r²SCAN+rVV10 run on AlB2-type TaB₂ (P6/mmm), neutral H interstitial (Hᵢ), 24-atom simulation cell finished: N(E) within ~0.4 eV of E_F = 0.297 states/eV per atom
PBEsol run on Cd6 S1 Se3 Te2 (P3m1), neutral Se-on-Cd antisite (SeCd) (site 1 of 6), 36-atom supercell, referenced to the pure elements finished: formation energy E_f = 3.11 eV
MACE-MPA-0 (machine-learned potential) run on Bi1 S1 Sb3 Se3 Te2 (Cm) (remark: doubtful: it includes the strain energy of another functional's geometry) finished: energy relative to the composition-weighted average of BiSb₃STe₅ and BiSb₃SSe₅ in their Cm forms = 13.89 meV atom⁻¹
r²SCAN run on ordered AlSb₀.₂₅As₀.₅P₀.₂₅ (P4̄2m) finished: orientationally averaged effective hole mass (harmonic average) = 0.263 m₀, modulus of rigidity (Hill average) = 42.64 GPa, VRH-averaged elastic modulus E = 107.1 GPa, maximum zone-centre phonon frequency ω_max of the modelled cell = 401.1 1/cm